Relaxed structures from a DFT study of these cases:
- an N vacancy with added H near the interface of SiO2 on the polar faces of Al0.25Ga0.75N
- an N vacancy near the interface of SiO2 on the polar faces of Al0.25Ga0.75N

They can include metastable forms and reference structures, such as a clean host or a free molecule. Learned potentials proposed many of the starting structures, and made any amorphous part.

A periodic cell (Al20Ga59H7N74O73Si33, charge +1, net moment 1 μB), relaxed in r2SCAN:
266
Lattice="11.4786 0 0 -0.4415 11.4701 0 0.8757 -0.6175 24.9292" pbc="T T T"
N 2.301 8.807 0.428
N 8.488 7.148 0.488
N 4.616 11.03 0.571
N 9.401 4.125 0.665
N 6.238 4.863 0.734
N 3.294 5.685 0.707
N 0.155 6.415 0.678
N 5.418 7.898 0.675
N 1.874 0.388 0.843
N 7.223 1.875 0.845
N 1.029 3.364 0.827
N 10.752 9.531 0.82
N 7.777 10.291 0.835
N 10.371 1.107 0.912
N 4.129 2.665 0.929
Ga 8.029 5.371 1.23
Ga 1.915 7 1.234
Ga 10.291 7.682 1.204
Ga 4.091 9.266 1.193
Al 1.049 10.038 1.246
Ga 6.787 0.058 1.32
Ga 3.736 0.819 1.28
Ga 11.151 4.669 1.313
Ga 7.211 8.483 1.293
Al 0.59 1.627 1.436
Ga 9.009 2.362 1.384
Ga 2.781 3.94 1.4
Al 5.017 6.141 1.362
Al 9.485 10.827 1.404
Ga 5.904 3.134 1.474
N 8.033 5.412 3.223
N 1.966 6.979 3.229
N 10.274 7.691 3.187
N 4.105 9.194 3.217
N 1.095 9.956 3.173
N 6.769 0.065 3.277
N 3.718 0.828 3.261
N 0.623 1.616 3.305
N 8.967 2.375 3.333
N 2.804 3.96 3.338
N 11.166 4.658 3.266
N 5.004 6.187 3.278
N 7.153 8.454 3.256
N 9.445 10.769 3.282
N 5.902 3.168 3.39
Ga 0.159 6.449 3.845
Al 2.367 8.727 3.842
Ga 10.776 9.473 3.83
Ga 1.945 0.299 3.852
Ga 10.319 1.097 3.904
Ga 4.117 2.622 3.927
Ga 1.028 3.406 3.925
Ga 9.391 4.175 3.905
Al 6.322 4.929 3.889
Al 3.245 5.709 3.871
Ga 8.52 7.182 3.85
Al 5.418 7.957 3.852
Ga 7.662 10.259 3.869
Ga 4.568 11.003 3.878
Ga 7.204 1.845 3.95
N 1.935 0.31 5.807
N 10.309 1.089 5.844
N 6.331 4.91 5.793
N 3.209 5.707 5.782
N 0.182 6.417 5.829
N 8.534 7.198 5.809
N 5.408 7.991 5.822
N 2.383 8.702 5.773
N 10.759 9.481 5.785
N 7.622 10.3 5.835
N 7.182 1.806 5.895
N 4.111 2.616 5.877
N 0.991 3.416 5.862
N 9.436 4.181 5.859
N 4.591 10.992 5.853
Ga 0.607 1.596 6.443
Ga 8.969 2.368 6.447
Al 11.177 4.664 6.434
Ga 4.987 6.14 6.399
Al 1.917 6.946 6.395
Ga 10.308 7.707 6.429
Ga 7.242 8.497 6.392
Al 4.092 9.262 6.365
Ga 1.038 10 6.419
Ga 9.43 10.761 6.421
Al 6.755 0.059 6.461
Ga 3.692 0.815 6.471
Ga 5.889 3.134 6.506
Ga 2.773 3.908 6.456
Ga 8.076 5.424 6.498
N 11.173 4.638 8.323
N 1.932 6.923 8.306
N 4.147 9.227 8.312
N 6.741 0.064 8.37
N 3.673 0.833 8.444
N 0.64 1.553 8.384
N 8.954 2.356 8.374
N 2.818 3.87 8.403
N 5.05 6.173 8.434
N 10.266 7.731 8.382
N 7.178 8.467 8.389
N 1.053 10.046 8.382
N 9.423 10.744 8.363
N 5.853 3.177 8.477
N 8.017 5.415 8.458
Al 5.443 7.953 8.517
Ga 10.303 1.081 8.947
Ga 0.111 6.43 8.926
Ga 2.359 8.723 8.897
Al 1.933 0.327 9.012
Al 4.106 2.613 9.011
Ga 1.021 3.361 9.021
Ga 9.406 4.139 9.008
Ga 3.263 5.643 9.027
Ga 10.757 9.502 9.034
Ga 7.646 10.274 9.002
Ga 4.564 11.017 9.02
Ga 7.199 1.847 9.057
Al 6.316 4.908 9.147
Ga 8.514 7.2 9.089
N 2.373 8.671 10.833
N 1.893 0.324 10.905
N 10.273 1.105 10.854
N 4.074 2.641 10.857
N 9.414 4.1 10.924
N 0.151 6.47 10.851
N 7.671 10.26 10.907
N 7.247 1.832 11.006
N 0.976 3.291 10.965
N 3.212 5.703 11.013
N 8.504 7.22 11.031
N 10.788 9.527 11.035
O 4.535 10.874 11.016
N 6.295 4.917 11.114
Al 1.874 6.932 11.175
Al 0.527 1.515 11.512
Al 9.012 2.363 11.535
Ga 11.188 4.653 11.529
Ga 1.118 10.019 11.499
Ga 9.432 10.816 11.493
Ga 5.828 3.038 11.604
Ga 2.728 3.856 11.663
Ga 8.148 5.388 11.685
Ga 10.319 7.706 11.727
Ga 7.277 8.544 11.727
Ga 3.597 0.999 11.808
Al 3.85 9.34 11.785
Ga 6.913 0.109 11.886
Ga 4.926 6.088 11.938
N 5.298 8.087 11.928
H 5.428 8.083 12.952
O 2.614 9.667 13.136
O 11.716 1.006 13.154
O 5.396 2.088 13.156
O 9.303 2.203 13.236
H 2.728 3.873 13.184
H 10.489 7.845 13.242
O 11.386 5.162 13.255
O 8.706 5.339 13.397
O 7.534 9.003 13.494
O 9.498 -0.335 13.65
O 4.923 5.875 13.758
Si 10.309 1.16 13.934
Si 7.448 10.563 13.869
Si 10.098 5.285 14.212
Si 5.282 2.499 14.718
O 3.551 7.848 14.722
Si 3.024 9.365 14.729
O 6.474 3.591 14.884
O 4.293 10.357 14.862
O 3.783 2.991 15.06
Si 4.159 6.381 15.09
O 10.176 4.045 15.243
O 10.143 6.594 15.207
O 6.834 10.813 15.34
O 2.87 5.424 15.383
O 10.645 1.508 15.472
O 5.555 1.251 15.706
O 1.183 3.287 15.705
Si 5.754 -0.331 15.852
Si 2.685 3.876 15.854
O 1.89 9.547 15.854
Si 11.095 2.993 16.023
O 7.824 5.65 15.992
Si 7.213 4.143 16.202
Si 9.017 6.728 16.347
O 5.095 6.544 16.434
O 8.654 8.317 16.536
O 10.919 9.725 16.668
O 8.22 3.032 16.801
Si 0.956 9.423 17.195
O 6.039 4.281 17.316
O 4.963 10.627 17.33
O 3.056 3.817 17.406
Si 9.47 9.451 17.373
O 10.695 3.074 17.601
O 8.56 10.775 17.638
Si 5.644 5.775 17.791
O 9.536 6.265 17.811
O 1.046 7.957 17.921
Si 9.15 2.99 18.137
O 1.441 10.557 18.266
O 6.973 6.33 18.586
Si 3.154 4.636 18.78
O 4.423 5.652 18.83
Si 5.388 -0.402 18.899
O 8.955 1.613 18.936
O 9.886 8.961 18.866
Si 8.478 0.079 18.997
O 1.842 5.569 18.95
Si 8.494 5.826 18.98
O 4.464 0.923 19.078
O 8.672 4.213 19.104
O 6.899 0.028 19.202
Si 1.396 7.089 19.274
Si 1.69 -0.35 19.791
O 3.37 3.453 19.844
O 4.462 9.769 19.759
O 2.098 1.199 19.991
O 2.634 7.846 19.981
Si 3.582 1.873 20.078
Si 9.964 9.867 20.216
O 11.194 10.904 20.217
O 11.619 6.908 20.301
O 8.651 10.79 20.294
O 8.948 6.527 20.355
Si 3.294 9.133 20.701
O 2.165 10.287 20.829
Si 10.241 7.15 21.101
O 10.089 8.743 21.352
O 4.371 1.886 21.483
O 5.797 -0.281 22.063
O 3.667 8.661 22.22
Si 5.262 1.136 22.576
O 10.163 6.466 22.605
O 6.156 8.605 23.146
O 5.355 4.152 23.22
O 1.582 7.279 23.208
O 11.494 4.231 23.262
O 2.757 4.667 23.331
O 6.46 1.906 23.362
O 10.187 1.882 23.364
O 8.79 4.09 23.367
O 7.409 6.222 23.385
O 1.548 0.849 23.47
O 4.684 6.578 23.522
Si 2.716 8.354 23.519
Ga 6.017 10.343 23.502
Ga 1.191 5.543 23.647
O 8.727 8.299 23.56
O 10.338 10.32 23.625
O 7.761 10.88 23.561
O 4.134 0.625 23.709
Ga 7.028 3.69 23.705
Si 8.966 6.715 23.675
O 2.007 9.83 23.661
Si 10.214 3.429 23.773
Si 4.208 5.043 23.828
Si 6.156 7.202 23.82
Ga 11.283 0.567 23.855
Si 2.719 -0.083 24.007
Si 8.862 9.826 23.989
H 8.062 1.232 24.748
H 1.933 2.736 24.73
H 11.572 9.006 24.727
H 5.099 2.094 24.845

A periodic cell (Al20Ga59H7N74O73Si33), relaxed in r2SCAN:
266
Lattice="11.4786 0 0 -0.4415 11.4701 0 0.8757 -0.6175 24.9292" pbc="T T T"
N 2.262 8.823 0.42
N 8.458 7.168 0.485
N 4.583 11.042 0.558
N 9.361 4.141 0.657
N 6.207 4.876 0.719
N 3.261 5.699 0.688
N 0.12 6.428 0.671
N 5.39 7.91 0.659
N 1.834 0.395 0.842
N 7.182 1.885 0.842
N 0.994 3.376 0.822
N 10.715 9.546 0.815
N 7.741 10.304 0.809
N 10.333 1.121 0.907
N 4.093 2.68 0.931
Ga 7.991 5.389 1.236
Ga 1.883 7.009 1.233
Ga 10.256 7.695 1.21
Ga 4.057 9.277 1.186
Ga 6.75 0.067 1.323
Ga 3.703 0.83 1.281
Ga 11.113 4.681 1.309
Ga 7.178 8.499 1.288
Al 1.01 10.047 1.256
Al 0.552 1.64 1.438
Ga 8.967 2.377 1.381
Ga 2.746 3.958 1.4
Al 4.983 6.153 1.352
Al 9.443 10.839 1.402
Ga 5.869 3.152 1.477
N 7.983 5.424 3.222
N 1.928 6.987 3.221
N 10.227 7.7 3.184
N 7.109 8.465 3.23
N 4.06 9.203 3.19
N 1.053 9.963 3.171
N 6.723 0.072 3.274
N 3.68 0.836 3.257
N 0.578 1.629 3.3
N 8.919 2.389 3.323
N 2.764 3.975 3.332
N 11.121 4.669 3.255
N 4.962 6.191 3.255
N 9.392 10.778 3.276
N 5.86 3.185 3.388
Ga 1.904 0.31 3.846
Ga 0.118 6.459 3.84
Al 5.375 7.962 3.836
Al 2.333 8.734 3.843
Ga 10.728 9.483 3.826
Ga 10.268 1.11 3.897
Ga 4.077 2.635 3.929
Ga 0.989 3.424 3.921
Ga 9.344 4.189 3.903
Al 6.269 4.947 3.912
Al 3.216 5.721 3.886
Ga 8.462 7.199 3.859
Ga 7.607 10.255 3.882
Ga 4.522 11 3.889
Ga 7.155 1.858 3.95
N 5.357 7.991 5.745
N 1.885 0.32 5.792
N 10.248 1.102 5.831
N 6.267 4.928 5.813
N 3.179 5.72 5.79
N 0.133 6.426 5.812
N 8.457 7.215 5.808
N 2.346 8.705 5.766
N 10.706 9.49 5.773
N 7.554 10.286 5.835
N 7.126 1.818 5.887
N 4.065 2.625 5.871
N 0.952 3.435 5.851
N 9.387 4.192 5.851
N 4.537 10.981 5.861
Ga 0.554 1.613 6.412
Ga 8.906 2.384 6.445
Al 11.129 4.675 6.427
Al 1.874 6.949 6.388
Ga 10.238 7.706 6.4
Al 4.08 9.216 6.402
Ga 0.998 10.002 6.395
Ga 9.357 10.766 6.397
Al 6.706 0.067 6.453
Ga 3.644 0.827 6.461
Ga 5.834 3.148 6.531
Ga 2.74 3.925 6.468
Ga 8.02 5.437 6.498
Ga 4.953 6.21 6.483
Ga 7.116 8.48 6.46
N 0.578 1.581 8.339
N 11.123 4.65 8.312
N 1.875 6.923 8.29
N 10.196 7.719 8.339
N 4.109 9.181 8.316
N 9.341 10.762 8.331
N 6.678 0.081 8.351
N 3.614 0.851 8.43
N 8.886 2.374 8.372
N 2.776 3.87 8.414
N 7.065 8.447 8.417
N 0.991 10.054 8.354
N 5.802 3.169 8.506
N 7.972 5.415 8.453
N 4.998 6.197 8.472
Ga 10.249 1.102 8.889
Ga 0.061 6.448 8.905
Ga 2.312 8.722 8.861
Ga 10.668 9.492 8.932
Ga 4.485 10.995 8.907
Al 1.867 0.357 8.97
Ga 0.977 3.376 9.007
Ga 9.359 4.157 9.005
Ga 3.217 5.651 9.043
Ga 7.553 10.255 8.991
Ga 7.144 1.829 9.097
Al 4.052 2.613 9.079
Al 6.265 4.921 9.137
Ga 8.44 7.213 9.081
Al 5.364 7.953 9.109
N 1.768 0.351 10.825
N 10.21 1.127 10.798
N 11.572 6.505 10.823
N 2.265 8.706 10.818
N 4.029 2.665 10.93
N 0.934 3.303 10.949
N 9.415 4.134 10.936
N 10.657 9.516 10.915
N 7.551 10.263 10.886
O 4.603 10.669 10.877
N 7.242 1.95 11.046
N 3.141 5.731 11.035
N 8.462 7.218 11.027
H 5.593 10.665 10.998
N 6.286 4.948 11.102
N 5.302 7.985 11.071
Al 1.803 6.96 11.21
Ga 0.964 10.053 11.204
Ga 9.292 10.811 11.265
Al 0.46 1.522 11.458
Al 9.017 2.407 11.482
Ga 5.767 3.119 11.534
Ga 11.188 4.696 11.494
Ga 7.144 8.543 11.624
Ga 2.69 3.874 11.674
Ga 8.126 5.412 11.695
Ga 10.241 7.731 11.688
Al 3.9 9.123 11.673
Ga 4.934 6.194 11.815
Ga 3.431 0.973 12.189
Ga 7.114 0.853 12.666
O 11.587 1.067 13.101
O 9.042 1.938 13.214
O 5.759 2.137 13.24
H 2.615 3.898 13.2
O 11.434 5.224 13.216
H 10.452 7.905 13.197
O 3.092 9.116 13.232
O 8.748 5.33 13.405
O 7.273 9.014 13.406
O 4.987 6.185 13.659
O 9.082 10.986 13.899
Si 10.231 1.042 13.958
Si 7.476 10.487 13.982
Si 10.157 5.294 14.187
Si 5.435 2.492 14.812
Si 3.232 9.243 14.847
O 3.896 2.899 15.02
O 6.511 3.673 15.039
O 4.234 10.502 15.001
O 10.273 3.992 15.146
Si 4.379 6.38 15.142
O 10.238 6.562 15.228
O 3.079 5.38 15.292
O 10.672 1.496 15.445
O 3.863 7.884 15.39
O 6.845 10.614 15.467
O 1.3 3.275 15.635
O 5.794 1.249 15.769
Si 2.813 3.856 15.781
O 1.894 9.47 15.759
Si 11.207 2.967 15.948
Si 5.813 -0.357 15.953
O 8.007 5.548 16.114
Si 7.365 4.066 16.339
O 5.393 6.222 16.425
Si 9.149 6.687 16.402
O 8.728 8.264 16.555
O 10.971 9.7 16.693
O 8.396 2.914 16.8
Si 1.034 9.396 17.141
O 3.186 3.823 17.341
Si 9.53 9.409 17.394
O 5.036 10.635 17.44
O 10.865 3.056 17.544
O 6.301 4.118 17.568
O 8.621 10.731 17.675
Si 5.832 5.636 17.884
O 9.709 6.274 17.867
O 1.111 7.96 17.939
Si 9.343 2.925 18.13
O 1.549 10.551 18.186
Si 3.249 4.625 18.731
O 7.134 6.265 18.671
O 4.545 5.603 18.847
O 1.952 5.576 18.887
O 9.92 8.894 18.884
Si 5.497 -0.393 18.998
Si 8.589 0.055 19.038
O 9.162 1.56 18.959
Si 8.671 5.777 19.018
O 8.881 4.163 19.085
O 4.562 0.923 19.165
O 7.009 0.076 19.265
Si 1.499 7.082 19.269
Si 1.764 -0.371 19.709
O 3.399 3.439 19.798
O 4.584 9.763 19.844
O 2.14 1.184 19.927
O 2.748 7.831 19.97
Si 3.609 1.872 20.088
O 11.266 10.869 20.119
Si 10.053 9.819 20.214
O 11.755 6.861 20.34
O 8.739 10.74 20.332
O 9.103 6.456 20.408
Si 3.363 9.129 20.714
O 2.223 10.275 20.767
Si 10.379 7.121 21.145
O 10.242 8.719 21.361
O 4.315 1.922 21.534
O 5.768 -0.25 22.069
O 3.664 8.679 22.253
Si 5.228 1.158 22.601
O 10.232 6.481 22.668
O 6.16 8.62 23.131
O 5.335 4.17 23.203
O 1.559 7.292 23.197
O 8.767 4.1 23.339
O 11.486 4.214 23.264
O 2.734 4.697 23.306
O 6.43 1.924 23.379
O 10.151 1.892 23.358
O 7.415 6.248 23.371
O 8.174 -0.572 23.536
O 1.521 0.869 23.468
O 4.68 6.59 23.504
O 8.74 8.323 23.513
Si 2.681 8.374 23.528
Ga 5.99 10.355 23.501
Ga 1.16 5.555 23.645
O 1.964 9.849 23.638
O 10.311 10.347 23.603
O 4.105 0.627 23.727
Ga 7.006 3.712 23.706
Si 8.971 6.743 23.673
Si 10.184 3.439 23.768
Si 4.186 5.062 23.813
Si 6.149 7.217 23.807
Ga 11.254 0.588 23.858
Si 2.682 -0.071 24.011
Si 8.836 9.848 23.968
H 8.017 1.242 24.746
H 1.897 2.746 24.725
H 11.536 9.02 24.723
H 5.067 2.112 24.849

A periodic cell (Al20Ga59H7N74O73Si33), relaxed in r2SCAN:
266
Lattice="11.4786 0 0 -0.4415 11.4701 0 0.8757 -0.6175 24.9292" pbc="T T T"
N 2.276 8.818 0.423
N 8.466 7.161 0.495
N 4.591 11.037 0.563
N 9.373 4.137 0.658
N 6.215 4.872 0.723
N 3.27 5.696 0.696
N 0.132 6.427 0.674
N 5.398 7.905 0.665
N 1.848 0.393 0.837
N 7.192 1.881 0.841
N 1.005 3.373 0.823
N 10.728 9.541 0.818
N 7.75 10.3 0.818
N 10.344 1.115 0.907
N 4.101 2.675 0.931
Ga 8.001 5.382 1.24
Ga 1.893 7.007 1.242
Ga 10.266 7.69 1.216
Ga 4.067 9.272 1.196
Ga 6.759 0.064 1.328
Ga 3.712 0.826 1.288
Ga 11.124 4.678 1.311
Ga 7.185 8.494 1.295
Al 1.025 10.043 1.257
Al 0.565 1.636 1.435
Ga 8.977 2.372 1.379
Ga 2.756 3.954 1.405
Al 4.991 6.148 1.36
Al 9.455 10.833 1.404
Ga 5.878 3.147 1.476
N 7.993 5.421 3.223
N 1.939 6.986 3.232
N 10.239 7.695 3.191
N 7.118 8.461 3.237
N 4.07 9.199 3.198
N 1.068 9.959 3.176
N 6.733 0.067 3.276
N 3.69 0.831 3.26
N 0.593 1.624 3.298
N 8.929 2.385 3.319
N 2.775 3.975 3.336
N 11.133 4.668 3.256
N 4.97 6.191 3.263
N 9.405 10.772 3.276
N 5.869 3.182 3.386
Al 5.384 7.961 3.849
Ga 10.742 9.48 3.829
Ga 1.915 0.306 3.856
Ga 10.281 1.106 3.889
Ga 7.166 1.854 3.949
Ga 4.086 2.63 3.928
Ga 0.999 3.419 3.92
Ga 9.354 4.186 3.9
Al 6.279 4.944 3.91
Al 3.225 5.72 3.897
Ga 0.131 6.456 3.851
Ga 8.473 7.194 3.863
Al 2.346 8.732 3.858
Ga 7.619 10.252 3.883
Ga 4.533 10.995 3.894
N 1.897 0.314 5.803
N 10.261 1.098 5.817
N 0.959 3.432 5.846
N 9.396 4.191 5.844
N 6.277 4.929 5.806
N 3.187 5.721 5.805
N 0.148 6.425 5.827
N 8.468 7.211 5.811
N 5.366 7.995 5.762
N 2.362 8.703 5.79
N 10.722 9.487 5.776
N 7.568 10.283 5.834
N 7.136 1.815 5.883
N 4.072 2.618 5.864
N 4.55 10.975 5.86
Ga 0.559 1.611 6.412
Ga 8.923 2.379 6.434
Al 11.136 4.668 6.426
Al 1.886 6.95 6.414
Ga 10.248 7.706 6.403
Al 4.097 9.226 6.431
Ga 1.008 9.998 6.408
Ga 9.371 10.768 6.391
Al 6.714 0.061 6.452
Ga 3.664 0.818 6.47
Ga 5.839 3.149 6.516
Ga 2.747 3.915 6.463
Ga 8.029 5.43 6.499
Ga 4.97 6.208 6.485
Ga 7.133 8.48 6.464
N 6.698 0.074 8.343
N 0.578 1.581 8.333
N 11.125 4.641 8.308
N 1.887 6.931 8.339
N 10.201 7.72 8.341
N 9.358 10.763 8.318
N 3.637 0.842 8.427
N 8.907 2.369 8.351
N 2.78 3.861 8.404
N 7.086 8.451 8.425
N 4.128 9.2 8.364
N 0.999 10.045 8.377
N 5.801 3.175 8.479
N 7.977 5.408 8.451
N 5.021 6.199 8.474
Ga 10.252 1.092 8.918
Ga 11.523 6.432 8.899
Ga 2.333 8.74 8.881
Ga 10.656 9.495 8.946
Al 1.882 0.37 8.952
Ga 7.154 1.847 9.038
Ga 0.98 3.371 9.009
Ga 9.358 4.14 9.009
Ga 3.252 5.626 9.027
Ga 7.584 10.265 8.975
Ga 4.526 11.021 9.011
Al 4.06 2.603 9.073
Al 6.273 4.905 9.148
Ga 8.451 7.2 9.079
Al 5.389 7.955 9.108
N 1.762 0.37 10.786
N 10.203 1.122 10.819
N 11.565 6.476 10.817
N 4.027 2.641 10.913
N 0.934 3.307 10.948
N 9.374 4.097 10.93
N 2.291 8.716 10.916
N 10.658 9.505 10.927
N 7.627 10.264 10.874
N 7.202 1.829 10.972
N 3.167 5.714 11.008
N 8.478 7.205 11.026
O 4.639 10.806 10.96
N 6.282 4.908 11.115
Al 1.815 6.919 11.077
N 5.322 7.997 11.076
Ga 0.947 10.092 11.149
Ga 9.359 10.829 11.434
Al 0.467 1.527 11.453
Al 8.948 2.358 11.526
Ga 11.152 4.657 11.507
Ga 5.782 3.034 11.586
Ga 7.175 8.518 11.623
Al 4 9.243 11.574
Ga 2.704 3.851 11.664
Ga 8.118 5.388 11.699
Ga 10.262 7.711 11.692
Ga 6.833 0.099 11.816
Ga 4.937 6.177 11.809
Ga 3.486 0.972 12.189
O 11.668 0.993 13.091
H 2.264 8.665 13.125
O 5.593 2.169 13.212
O 9.247 2.178 13.233
H 2.636 3.929 13.188
O 11.39 5.195 13.225
H 10.51 7.899 13.197
O 3.05 9.18 13.345
O 8.714 5.357 13.416
O 7.333 8.991 13.403
O 9.019 11.094 13.583
O 4.91 6.283 13.658
Si 7.38 10.558 13.778
Si 10.275 1.128 13.885
Si 10.119 5.288 14.203
Si 5.391 2.536 14.751
O 6.484 3.708 15.011
O 4.317 10.486 14.99
O 3.857 2.94 15.057
Si 3.258 9.304 15.058
O 10.243 4.03 15.215
Si 4.344 6.383 15.162
O 10.205 6.582 15.224
O 3.038 5.406 15.316
O 6.902 10.809 15.309
O 10.686 1.486 15.413
O 3.789 7.883 15.463
O 1.264 3.293 15.644
O 5.723 1.325 15.777
Si 2.772 3.873 15.803
Si 5.886 -0.257 15.911
O 1.901 9.579 15.872
Si 11.177 2.962 15.954
O 7.986 5.552 16.131
Si 7.333 4.064 16.32
O 5.379 6.246 16.423
Si 9.128 6.692 16.409
O 8.701 8.27 16.588
O 10.93 9.729 16.697
O 8.356 2.908 16.801
Si 0.968 9.441 17.222
O 3.122 3.85 17.367
Si 9.489 9.428 17.414
O 5.139 10.674 17.392
O 10.835 3.015 17.552
O 6.267 4.125 17.553
O 8.547 10.726 17.697
Si 5.816 5.642 17.881
O 9.695 6.286 17.875
O 1.077 7.982 17.955
Si 9.308 2.92 18.126
O 1.461 10.585 18.274
O 7.115 6.267 18.674
Si 3.226 4.649 18.751
O 4.525 5.627 18.84
O 1.933 5.603 18.926
O 9.941 8.952 18.901
Si 5.481 -0.363 18.959
O 9.13 1.564 18.971
Si 8.652 5.777 19.017
Si 8.545 0.068 19.062
O 4.504 0.928 19.096
O 8.859 4.164 19.079
O 6.968 0.121 19.314
Si 1.472 7.107 19.291
Si 1.728 -0.331 19.803
O 3.401 3.46 19.813
O 4.544 9.79 19.789
O 2.125 1.22 19.99
O 2.717 7.876 19.971
Si 3.611 1.888 20.078
O 11.241 10.902 20.249
Si 10.027 9.846 20.257
O 8.702 10.751 20.35
O 9.081 6.455 20.409
O 11.729 6.892 20.356
Si 3.359 9.159 20.716
O 2.229 10.313 20.82
Si 10.346 7.126 21.155
O 10.185 8.719 21.38
O 4.382 1.914 21.489
O 5.769 -0.274 22.078
O 3.68 8.678 22.241
Si 5.25 1.149 22.59
O 10.222 6.476 22.671
O 6.164 8.611 23.136
O 5.34 4.156 23.215
O 1.58 7.287 23.194
O 8.777 4.097 23.346
O 11.493 4.218 23.264
O 2.742 4.686 23.314
O 6.452 1.914 23.369
O 10.164 1.89 23.358
O 7.416 6.236 23.38
O 8.181 -0.582 23.541
O 1.526 0.857 23.462
O 4.684 6.582 23.507
O 8.734 8.312 23.535
Si 2.703 8.369 23.525
Ga 5.997 10.343 23.513
Ga 1.172 5.554 23.649
O 1.989 9.844 23.64
O 10.316 10.337 23.609
O 4.106 0.649 23.708
Ga 7.015 3.704 23.709
Si 8.97 6.731 23.687
Si 10.196 3.437 23.77
Si 4.193 5.053 23.822
Si 6.153 7.209 23.815
Ga 11.261 0.58 23.858
Si 2.696 -0.072 24.005
Si 8.841 9.839 23.978
H 8.024 1.236 24.744
H 1.91 2.746 24.726
H 11.551 9.012 24.725
H 5.067 2.105 24.847
